Relaxed structures from a DFT study of an O vacancy near the interface of monoclinic HfO2(001) on amorphous SiO2

They can include metastable forms and reference structures, such as a clean host or a free molecule. Learned potentials proposed many of the starting structures, and made any amorphous part.

A reaction's end (HHf50O177Si39, charge +1), relaxed in r2SCAN:
267
Lattice="11.4649 0 0 0.1224 11.5557 0 0 0 26.6217" pbc="T T T"
O 0.528 4.091 0.034
O 10.483 1.843 0.105
O 7.909 8.83 0.115
O 3.416 11.304 0.078
O 1.155 6.713 0.15
O 6.116 4.143 0.289
O 2.858 8.579 0.276
O 2.766 2.277 0.496
O 9.647 5.303 0.548
O 0.566 9.329 0.518
O 7.445 0.238 0.631
O 5.418 6.993 0.738
Hf 5.68 11.392 0.651
Hf 3.519 6.642 0.821
Hf 9.963 9.022 0.978
Hf 0.769 2.266 1.207
Hf 7.728 4.49 1.221
Hf 9.119 0.79 1.403
Hf 4.718 3.142 1.377
Hf 0.12 5.608 1.575
Hf 2.372 10.172 1.567
O 3.578 4.833 1.707
Hf 6.781 7.979 1.665
O 1.166 0.328 1.766
O 8.295 2.692 1.791
O 5.795 9.715 1.877
O 10.641 7.379 2.017
O 5.446 1.412 2.36
O 10.131 10.691 2.412
O 0.905 3.818 2.526
O 7.722 6.166 2.455
H 3.308 8.459 2.638
O 10.823 1.764 2.74
O 1.778 6.362 2.748
O 8.582 8.673 2.715
O 6.281 4.011 2.81
O 3.818 10.933 2.813
O 3.531 2.85 3.235
O 10.341 5.145 3.241
O 8.146 0.568 3.287
O 1.27 9.719 3.271
O 5.824 7.576 3.47
Hf 0.196 0.022 3.673
Hf 7.144 2.3 3.692
Hf 2.614 4.624 3.683
Hf 9.466 6.98 3.712
Hf 4.874 9.383 3.784
Hf 3.966 1.059 4.047
Hf 8.677 10.308 4.103
Hf 10.852 3.371 4.161
Hf 6.306 5.68 4.171
Hf 1.702 7.929 4.183
O 1.929 0.782 4.406
O 8.848 3.054 4.497
O 4.309 5.385 4.459
O 6.657 10.045 4.455
O 11.203 7.546 4.589
O 5.865 1.327 5.035
O 10.556 10.551 5.05
O 1.308 3.64 5.086
O 8.209 5.937 5.109
O 3.611 8.27 5.091
O 11.142 1.473 5.333
O 6.593 3.796 5.382
O 2.044 6.082 5.398
O 8.935 8.397 5.369
O 4.387 10.738 5.369
O 3.589 2.044 5.906
O 8.283 11.301 5.925
O 10.491 4.382 5.965
O 5.939 6.607 6.032
O 1.34 8.959 5.954
Hf 1.583 1.743 6.295
Hf 6.285 10.974 6.325
Hf 8.47 4.06 6.36
Hf 3.915 6.353 6.373
Hf 10.816 8.622 6.379
Hf 9.899 0.425 6.728
Hf 5.314 2.757 6.725
Hf 3.098 9.663 6.749
Hf 0.763 5.065 6.802
Hf 7.683 7.346 6.798
O 2.129 11.447 7.035
O 8.961 2.24 7.129
O 4.359 4.541 7.13
O 6.709 9.129 7.095
O 11.308 6.858 7.243
O 6.207 1.053 7.66
O 1.647 3.354 7.706
O 4 7.96 7.733
O 10.872 10.277 7.655
O 8.569 5.654 7.769
O 4.775 10.522 7.939
O 0.095 1.292 7.95
O 7.008 3.628 7.996
O 2.439 5.921 8.035
O 9.339 8.196 8.033
O 8.818 0.085 8.524
O 4.275 2.438 8.539
O 2.016 9.309 8.516
O 11.151 4.71 8.627
O 6.654 7.033 8.675
Hf 7.906 1.88 8.92
Hf 1.084 11.118 8.892
Hf 3.317 4.215 8.986
Hf 5.657 8.811 8.951
Hf 10.224 6.516 9.087
Hf 4.695 0.604 9.298
Hf 0.156 2.896 9.386
Hf 9.374 9.833 9.376
Hf 7.094 5.209 9.452
Hf 2.487 7.558 9.464
O 2.699 0.262 9.667
O 7.383 9.535 9.725
O 9.632 2.443 9.869
O 5.088 4.891 9.861
O 0.525 7.1 9.927
O 11.261 10.13 10.211
O 6.587 0.842 10.256
O 2.023 3.179 10.302
O 8.964 5.383 10.409
O 4.425 7.736 10.379
O 7.329 3.296 10.543
O 5.13 10.234 10.518
O 0.454 0.995 10.552
O 2.827 5.607 10.641
O 9.687 7.926 10.726
O 4.311 1.62 11.075
O 2.109 8.837 11.114
O 8.965 10.954 11.141
O 11.251 3.865 11.267
Hf 2.307 1.212 11.543
O 6.71 6.113 11.518
Hf 9.212 3.622 11.609
Hf 4.704 5.913 11.645
Hf 7.054 10.458 11.614
Hf 0.114 8.249 11.726
Hf 6.127 2.192 11.808
Hf 10.75 11.534 11.847
Hf 3.855 9.466 11.911
Hf 1.551 4.593 12.048
Hf 8.412 7.026 12.39
O 7.521 8.754 12.372
O 3.022 11.142 12.35
O 5.003 3.852 12.495
O 1.466 6.877 12.585
O 10.993 9.83 12.719
O 9.636 1.657 12.797
O 7.21 0.664 12.884
O 2.535 2.888 12.851
O 4.016 7.699 12.997
O 7.604 3.069 13.057
O 9.355 4.928 13.108
O 5.457 10.504 13.091
O 0.696 0.658 13.152
O 10.485 7.062 13.166
O 3.286 5.386 13.285
O 4.773 1.587 13.609
Si 3.992 3.095 13.555
Si 2.721 6.883 13.604
Si 8.249 1.702 13.658
O 0.476 4.776 13.668
Si 10.589 5.582 13.956
Si 5.033 0.04 14.254
O 1.603 9.829 14.268
O 8.092 6.928 14.363
Si 0.841 11.298 14.48
O 3.876 3.501 15.068
O 2.313 7.411 15.079
O 3.932 11.008 15.09
O 10.799 11.038 15.071
O 8.21 1.672 15.279
O 6.14 0.249 15.397
Si 1.603 8.8 15.54
O 8.948 9.138 15.535
O 10.421 5.404 15.557
O 1.542 0.429 15.715
Si 8.236 7.679 15.768
O 11.511 8.63 15.921
Si 10.348 9.776 16.003
Si 6.896 1.389 16.244
Si 2.909 11.124 16.321
O 6.009 2.75 16.425
O 6.768 7.84 16.4
Si 4.614 3.594 16.491
O 2.419 9.607 16.701
O 4.779 5.177 16.751
O 9.058 6.94 16.987
Si 10.276 5.886 17.095
O 3.556 2.989 17.539
O 10.248 10.291 17.515
O 3.442 0.33 17.572
O 0.181 6.595 17.59
O 7.214 0.789 17.709
O 4.59 7.722 17.671
Si 6.107 8.315 17.78
Si 4.224 6.156 17.925
O 6.364 9.898 17.852
O 2.647 6 18.138
O 10.025 4.723 18.242
Si 3.106 1.7 18.384
O 1.53 1.715 18.702
Si 7.055 11.079 18.715
Si 1.232 6.381 18.793
Si 10.088 10.578 19.083
O 5.024 5.647 19.237
O 6.696 7.687 19.173
O 10.775 0.369 19.44
O 8.49 10.697 19.384
O 4.008 1.734 19.708
Si 10.734 4.394 19.698
O 0.683 5.185 19.733
O 1.368 7.723 19.667
Si 0.404 1.478 19.846
O 5.951 11.354 19.862
O 11.026 2.839 19.978
Si 6.186 6.422 20.038
O 10.773 9.386 19.952
O 7.424 5.444 20.332
Si 0.758 8.928 20.525
O 1.841 10.145 20.479
Si 4.848 0.773 20.687
O 9.836 4.869 20.965
O 1.202 1.028 21.211
O 5.895 1.679 21.511
O 5.5 6.807 21.471
O 3.703 0.006 21.577
Si 8.36 4.999 21.572
Si 2.218 11.268 21.599
O 5.263 4.162 21.955
O 0.6 8.497 22.09
O 7.788 3.572 22.162
Si 6.287 2.973 22.363
Si 5.05 5.666 22.524
O 8.297 6.157 22.734
O 3.533 5.763 23.017
O 1.735 10.655 23.049
Si 0.796 9.362 23.44
O 6.07 2.457 23.899
O 5.97 5.798 23.855
Si 7.367 6.563 24.01
O 10.818 9.8 24.009
O 10.097 0.688 24.334
O 1.664 4.667 24.309
O 7.087 8.129 24.268
O 11.193 2.981 24.41
Si 3.19 5.112 24.459
O 8.288 10.364 24.49
O 3.526 1.386 24.57
O 1.433 8.473 24.644
O 10.673 5.501 24.755
Si 9.806 10.746 24.811
Si 4.801 2.393 24.871
O 4.101 3.84 24.884
Si 0.298 4.357 25.043
Si 11.064 1.606 25.197
Si 7.262 9.386 25.282
O 8.105 6 25.357
O 3.447 6.182 25.602
O 1.103 1.066 25.652
O 5.933 10.187 25.695
Si 9.66 6.209 25.788
Si 2.735 1.076 25.952
O 10.113 7.721 26.016
Si 1.369 8.23 26.232
O 5.206 1.801 26.353
O 9.948 10.77 26.437

A reaction's end (HHf50O177Si39, charge +1), relaxed in r2SCAN:
267
Lattice="11.4649 0 0 0.1224 11.5557 0 0 0 26.6217" pbc="T T T"
O 10.495 1.82 0.099
O 0.517 4.064 0.051
O 1.112 6.677 0.143
O 2.837 8.565 0.106
O 7.886 8.845 0.12
O 3.453 11.294 0.147
O 6.101 4.154 0.3
O 2.777 2.271 0.526
O 0.557 9.267 0.473
O 7.474 0.248 0.593
O 9.637 5.287 0.555
Hf 5.711 11.411 0.592
O 5.414 6.998 0.78
Hf 3.5 6.714 0.934
Hf 9.94 9.005 0.966
Hf 0.774 2.238 1.223
Hf 7.716 4.507 1.221
Hf 9.133 0.795 1.395
Hf 4.709 3.163 1.391
Hf 2.301 10.03 1.463
Hf 0.108 5.58 1.577
O 3.584 4.85 1.736
Hf 6.745 8.027 1.679
O 1.165 0.318 1.781
O 8.289 2.698 1.791
O 5.7 9.784 1.888
O 10.619 7.365 1.996
O 5.406 1.381 2.378
O 7.699 6.184 2.446
O 10.125 10.69 2.396
O 0.911 3.796 2.546
O 10.798 1.77 2.739
O 1.743 6.334 2.75
O 8.57 8.683 2.705
O 6.284 4.003 2.821
O 3.63 10.949 2.957
O 10.331 5.139 3.246
O 8.144 0.569 3.273
O 3.548 2.885 3.264
O 1.223 9.742 3.253
O 5.859 7.598 3.507
H 2.847 10.984 3.565
Hf 0.177 0.028 3.653
Hf 7.186 2.312 3.689
Hf 2.607 4.65 3.701
Hf 9.473 6.99 3.706
Hf 4.847 9.33 3.8
Hf 4.04 1.165 4.105
Hf 1.744 7.949 4.123
Hf 8.666 10.309 4.101
Hf 10.87 3.375 4.165
Hf 6.32 5.678 4.179
O 1.959 0.74 4.424
O 6.652 10.065 4.444
O 8.864 3.05 4.508
O 4.321 5.399 4.465
O 11.204 7.577 4.554
O 10.544 10.567 5.044
O 5.898 1.362 5.058
O 1.319 3.636 5.098
O 8.224 5.942 5.111
O 3.622 8.253 5.101
O 11.163 1.478 5.331
O 6.613 3.818 5.393
O 2.054 6.081 5.394
O 8.937 8.406 5.365
O 4.391 10.736 5.377
O 3.606 2.086 5.919
O 1.358 8.994 5.917
O 8.282 11.31 5.925
O 10.504 4.388 5.966
O 5.95 6.608 6.041
Hf 1.586 1.743 6.307
Hf 6.291 10.965 6.327
Hf 8.489 4.069 6.368
Hf 3.923 6.356 6.377
Hf 10.844 8.627 6.35
Hf 9.904 0.424 6.722
Hf 5.348 2.779 6.757
Hf 0.777 5.072 6.802
Hf 7.698 7.351 6.796
Hf 3.1 9.664 6.758
O 8.969 2.244 7.133
O 4.378 4.552 7.149
O 6.715 9.128 7.095
O 2.156 11.462 7.055
O 11.321 6.866 7.231
O 10.884 10.282 7.643
O 6.213 1.051 7.669
O 1.657 3.354 7.713
O 4.003 7.962 7.74
O 8.578 5.657 7.771
O 0.103 1.297 7.947
O 4.784 10.52 7.949
O 7.018 3.63 8.006
O 2.445 5.921 8.037
O 9.35 8.198 8.027
O 8.828 0.084 8.52
O 2.01 9.306 8.511
O 4.285 2.443 8.551
O 11.159 4.714 8.626
O 6.665 7.036 8.679
Hf 7.917 1.875 8.925
Hf 1.088 11.121 8.893
Hf 3.322 4.218 8.995
Hf 5.664 8.811 8.956
Hf 10.23 6.522 9.082
Hf 4.702 0.602 9.304
Hf 0.162 2.901 9.388
Hf 9.381 9.831 9.369
Hf 7.1 5.216 9.461
Hf 2.492 7.56 9.467
O 2.706 0.256 9.676
O 7.39 9.538 9.723
O 9.64 2.441 9.872
O 5.095 4.89 9.872
O 0.531 7.102 9.924
O 11.264 10.132 10.205
O 6.594 0.843 10.26
O 2.028 3.18 10.308
O 8.971 5.383 10.406
O 4.431 7.736 10.385
O 0.459 0.996 10.549
O 7.337 3.295 10.547
O 5.138 10.233 10.523
O 2.832 5.607 10.644
O 9.692 7.926 10.723
O 4.317 1.618 11.083
O 2.114 8.839 11.113
O 8.969 10.958 11.136
O 11.256 3.867 11.267
Hf 2.311 1.21 11.546
O 6.716 6.114 11.521
Hf 9.216 3.622 11.61
Hf 7.06 10.461 11.614
Hf 4.707 5.914 11.652
Hf 0.117 8.249 11.722
Hf 6.132 2.194 11.812
Hf 10.752 11.537 11.843
Hf 3.859 9.466 11.914
Hf 1.555 4.593 12.052
Hf 8.415 7.028 12.393
O 7.528 8.757 12.371
O 3.028 11.142 12.358
O 5.007 3.853 12.503
O 1.466 6.875 12.579
O 10.997 9.831 12.711
O 9.641 1.659 12.8
O 7.216 0.664 12.885
O 2.539 2.888 12.855
O 4.012 7.703 13.005
O 0.704 0.66 13.145
O 7.609 3.069 13.063
O 9.352 4.936 13.1
O 5.462 10.502 13.092
O 10.486 7.068 13.173
O 3.285 5.39 13.288
O 4.779 1.587 13.616
Si 3.996 3.093 13.561
Si 2.716 6.885 13.606
Si 8.253 1.701 13.662
O 0.475 4.779 13.67
Si 10.586 5.583 13.954
Si 5.034 0.036 14.255
O 1.597 9.826 14.267
O 8.084 6.933 14.365
Si 0.84 11.298 14.472
O 10.789 11.046 15.042
O 3.874 3.504 15.072
O 2.293 7.409 15.079
O 3.929 11.011 15.088
O 8.21 1.666 15.283
O 6.145 0.235 15.397
Si 1.592 8.802 15.542
O 8.938 9.145 15.531
O 10.398 5.389 15.55
O 1.535 0.422 15.715
Si 8.23 7.684 15.771
O 11.501 8.651 15.934
Si 10.334 9.797 15.989
Si 6.894 1.378 16.245
Si 2.905 11.119 16.319
O 6.002 2.734 16.425
O 6.766 7.843 16.412
Si 4.611 3.581 16.496
O 2.42 9.602 16.698
O 4.794 5.159 16.769
O 9.058 6.945 16.983
Si 10.265 5.877 17.086
O 3.545 2.975 17.537
O 10.222 10.355 17.484
O 3.436 0.322 17.572
O 0.183 6.574 17.56
O 7.205 0.78 17.713
O 4.576 7.707 17.664
Si 6.088 8.312 17.785
Si 4.218 6.141 17.929
O 6.328 9.899 17.857
O 2.64 5.965 18.12
O 10.012 4.722 18.239
Si 3.09 1.689 18.384
O 1.512 1.693 18.699
Si 7.035 11.073 18.718
Si 1.228 6.369 18.768
Si 10.066 10.588 19.061
O 6.667 7.694 19.187
O 4.999 5.652 19.258
O 8.471 10.68 19.378
O 10.743 0.372 19.46
O 1.381 7.729 19.61
O 3.984 1.725 19.713
Si 10.722 4.395 19.695
O 0.664 5.199 19.732
Si 0.39 1.471 19.85
O 10.765 9.369 19.878
O 5.942 11.359 19.872
O 11.028 2.843 19.975
Si 6.161 6.43 20.058
O 7.405 5.456 20.342
O 1.822 10.145 20.444
Si 0.746 8.922 20.464
Si 4.826 0.768 20.694
O 9.815 4.856 20.96
O 1.187 1.016 21.213
O 5.856 1.682 21.526
O 5.48 6.811 21.494
Si 8.342 4.993 21.573
Si 2.197 11.247 21.586
O 3.805 11.542 21.575
O 5.223 4.17 21.97
O 0.555 8.475 22.019
O 7.756 3.571 22.155
Si 6.253 2.981 22.368
Si 5.029 5.673 22.55
O 8.301 6.143 22.744
O 1.71 10.604 23.022
O 3.531 5.8 23.084
Si 0.75 9.316 23.38
O 6.049 2.47 23.908
O 5.973 5.782 23.867
Si 7.368 6.544 24.019
O 10.782 9.773 23.957
O 10.131 0.668 24.326
O 1.667 4.702 24.348
O 7.103 8.113 24.267
O 11.251 2.95 24.413
Si 3.191 5.152 24.533
O 8.283 10.37 24.483
O 3.533 1.369 24.611
O 1.345 8.372 24.56
O 10.652 5.458 24.763
Si 9.81 10.732 24.792
Si 4.789 2.408 24.89
O 4.082 3.847 24.92
Si 0.306 4.34 25.06
Si 11.097 1.577 25.2
Si 7.264 9.38 25.266
O 8.091 5.972 25.37
O 1.126 1.024 25.682
O 3.439 6.195 25.692
O 5.93 10.181 25.662
Si 9.648 6.184 25.79
Si 2.754 1.055 26
O 10.079 7.706 25.998
Si 1.339 8.156 26.149
O 5.218 1.815 26.367
O 9.966 10.741 26.416

A reaction's end (HHf50O177Si39, charge +1), relaxed in HSE06:
267
Lattice="11.4649 0 0 0.1224 11.5557 0 0 0 26.6217" pbc="T T T"
O 0.526 4.092 0.039
O 10.492 1.838 0.113
O 7.916 8.826 0.107
O 3.424 11.312 0.087
O 1.167 6.717 0.163
O 6.129 4.135 0.303
O 2.859 8.582 0.276
O 2.775 2.283 0.503
O 9.638 5.305 0.542
O 0.571 9.327 0.522
O 7.454 0.246 0.631
Hf 5.696 11.395 0.644
O 5.413 7.003 0.743
Hf 3.518 6.644 0.819
Hf 9.97 9.021 0.977
Hf 0.777 2.267 1.211
Hf 7.732 4.486 1.237
Hf 9.123 0.793 1.411
Hf 4.723 3.145 1.386
Hf 0.116 5.612 1.579
Hf 2.375 10.175 1.57
O 3.588 4.84 1.719
Hf 6.78 7.986 1.663
O 1.175 0.331 1.776
O 8.303 2.69 1.805
O 5.798 9.723 1.879
O 10.64 7.378 2.024
O 5.445 1.416 2.362
O 10.131 10.693 2.414
O 0.902 3.823 2.529
O 7.717 6.171 2.458
H 3.307 8.457 2.635
O 10.834 1.763 2.742
O 8.586 8.672 2.711
O 6.292 4.008 2.819
O 1.776 6.359 2.753
O 3.817 10.927 2.824
O 3.532 2.851 3.232
O 10.336 5.144 3.236
O 8.149 0.567 3.287
O 1.275 9.72 3.27
O 5.823 7.579 3.463
Hf 0.201 0.02 3.674
Hf 7.148 2.296 3.696
Hf 2.616 4.625 3.682
Hf 9.466 6.979 3.712
Hf 4.877 9.384 3.785
Hf 3.964 1.06 4.05
Hf 8.676 10.307 4.106
Hf 10.852 3.371 4.165
Hf 6.303 5.684 4.174
Hf 1.698 7.928 4.188
O 1.93 0.784 4.413
O 8.85 3.053 4.504
O 4.309 5.385 4.466
O 6.66 10.044 4.46
O 11.201 7.548 4.594
O 5.862 1.332 5.037
O 1.304 3.646 5.088
O 8.203 5.944 5.11
O 3.606 8.277 5.091
O 10.553 10.556 5.051
O 11.148 1.474 5.333
O 6.6 3.796 5.383
O 2.049 6.083 5.397
O 8.941 8.397 5.367
O 4.396 10.737 5.371
O 3.591 2.049 5.902
O 8.285 11.305 5.921
O 10.492 4.388 5.959
O 5.938 6.615 6.026
O 1.34 8.961 5.952
Hf 1.587 1.747 6.294
Hf 6.289 10.979 6.324
Hf 8.474 4.064 6.358
Hf 3.918 6.358 6.371
Hf 10.819 8.626 6.378
Hf 9.899 0.431 6.73
Hf 5.314 2.764 6.726
Hf 0.762 5.071 6.803
Hf 7.682 7.353 6.799
Hf 3.098 9.669 6.75
O 2.129 11.451 7.038
O 8.963 2.244 7.133
O 4.361 4.547 7.134
O 6.711 9.135 7.1
O 11.308 6.862 7.246
O 6.203 1.058 7.661
O 1.643 3.359 7.707
O 3.995 7.967 7.731
O 10.868 10.283 7.654
O 8.562 5.661 7.765
O 0.1 1.293 7.948
O 4.78 10.525 7.938
O 7.014 3.629 7.992
O 2.444 5.921 8.03
O 9.343 8.198 8.031
O 8.816 0.087 8.52
O 4.275 2.442 8.533
O 2.018 9.315 8.514
O 11.15 4.712 8.618
O 6.652 7.037 8.666
Hf 7.905 1.88 8.915
Hf 5.658 8.814 8.947
Hf 1.084 11.12 8.889
Hf 3.318 4.216 8.981
Hf 10.224 6.516 9.082
Hf 4.692 0.607 9.297
Hf 0.152 2.899 9.386
Hf 7.092 5.213 9.449
Hf 9.37 9.836 9.377
Hf 2.481 7.559 9.461
O 2.698 0.274 9.663
O 7.381 9.539 9.729
O 9.632 2.444 9.869
O 5.089 4.896 9.86
O 0.523 7.102 9.928
O 11.254 10.143 10.206
O 6.581 0.852 10.255
O 2.017 3.19 10.303
O 8.96 5.38 10.395
O 4.419 7.745 10.373
O 7.333 3.298 10.534
O 5.132 10.236 10.515
O 0.459 1 10.553
O 2.831 5.611 10.634
O 9.691 7.923 10.726
O 4.31 1.631 11.066
O 2.107 8.829 11.11
O 8.965 10.953 11.139
O 11.248 3.872 11.254
Hf 2.313 1.219 11.537
O 6.711 6.123 11.508
Hf 9.213 3.626 11.598
Hf 4.704 5.922 11.634
Hf 7.055 10.462 11.612
Hf 0.112 8.247 11.723
Hf 6.123 2.203 11.803
Hf 10.753 11.534 11.845
Hf 3.85 9.469 11.903
Hf 1.548 4.599 12.041
O 3.011 11.14 12.332
Hf 8.406 7.034 12.4
O 7.516 8.76 12.375
O 5.005 3.864 12.49
O 1.462 6.869 12.581
O 11.004 9.832 12.712
O 9.629 1.654 12.794
O 2.538 2.897 12.848
O 7.201 0.674 12.879
O 7.609 3.071 13.043
O 4.009 7.695 12.982
O 9.343 4.943 13.093
O 5.448 10.516 13.085
O 0.685 0.649 13.161
O 10.481 7.064 13.17
O 3.283 5.385 13.274
Si 3.993 3.116 13.549
O 4.777 1.607 13.593
Si 2.72 6.879 13.594
Si 8.244 1.706 13.65
O 0.462 4.774 13.652
Si 10.579 5.579 13.947
Si 5.031 0.062 14.24
O 1.603 9.825 14.27
O 8.086 6.93 14.371
Si 0.825 11.282 14.481
O 3.894 3.514 15.063
O 2.321 7.412 15.066
O 10.788 11.01 15.076
O 3.917 11.063 15.072
O 8.199 1.682 15.27
O 6.134 0.262 15.385
O 10.416 5.382 15.545
Si 1.623 8.8 15.54
O 8.973 9.1 15.578
O 1.512 0.41 15.725
Si 8.238 7.653 15.788
O 11.544 8.631 15.954
Si 10.365 9.758 16.029
Si 6.892 1.393 16.24
Si 2.902 11.131 16.309
O 6.006 2.748 16.438
O 6.774 7.837 16.419
Si 4.612 3.59 16.496
O 2.461 9.602 16.681
O 4.771 5.168 16.773
O 9.04 6.879 16.992
Si 10.269 5.84 17.088
O 3.545 2.975 17.526
O 10.267 10.286 17.534
O 3.42 0.329 17.569
O 0.166 6.556 17.586
O 7.214 0.778 17.696
O 4.591 7.713 17.676
Si 6.104 8.309 17.792
Si 4.213 6.154 17.937
O 6.357 9.891 17.869
O 2.637 6.008 18.148
O 10.032 4.673 18.23
Si 3.094 1.696 18.381
O 1.522 1.716 18.71
Si 7.055 11.079 18.712
Si 1.213 6.366 18.794
Si 10.086 10.579 19.096
O 6.688 7.681 19.183
O 5.004 5.65 19.252
O 8.489 10.701 19.379
O 10.769 0.37 19.452
O 4 1.725 19.7
Si 10.73 4.372 19.695
O 0.673 5.17 19.734
O 1.326 7.709 19.665
Si 0.405 1.468 19.857
O 5.961 11.369 19.861
O 11.031 2.827 20.005
Si 6.173 6.419 20.045
O 10.76 9.393 19.978
O 7.404 5.432 20.329
Si 0.743 8.915 20.535
O 1.839 10.117 20.483
Si 4.843 0.772 20.681
O 9.817 4.858 20.946
O 1.207 1.003 21.21
O 5.872 1.685 21.513
O 5.493 6.809 21.476
Si 8.347 4.99 21.559
Si 2.222 11.244 21.593
O 3.826 11.544 21.561
O 5.265 4.169 21.971
O 0.593 8.483 22.099
O 7.781 3.565 22.155
Si 6.281 2.972 22.365
Si 5.049 5.672 22.531
O 8.291 6.153 22.713
O 3.533 5.762 23.023
O 1.745 10.634 23.044
Si 0.799 9.352 23.442
O 6.069 2.45 23.898
O 5.973 5.822 23.855
Si 7.376 6.575 23.992
O 10.827 9.803 24.009
O 10.115 0.686 24.343
O 1.67 4.652 24.315
O 7.106 8.14 24.252
O 11.194 2.981 24.42
Si 3.192 5.107 24.461
O 8.3 10.369 24.488
O 3.528 1.389 24.577
O 1.43 8.47 24.651
O 10.687 5.502 24.76
Si 9.816 10.747 24.812
Si 4.804 2.393 24.872
O 4.109 3.84 24.881
Si 0.303 4.354 25.049
Si 11.074 1.608 25.207
O 8.121 6.012 25.33
Si 7.275 9.388 25.276
O 3.443 6.171 25.606
O 1.115 1.083 25.669
O 5.949 10.188 25.692
Si 9.666 6.209 25.783
Si 2.749 1.085 25.964
O 10.127 7.713 26.027
Si 1.372 8.229 26.237
O 5.202 1.803 26.355
O 9.953 10.764 26.436
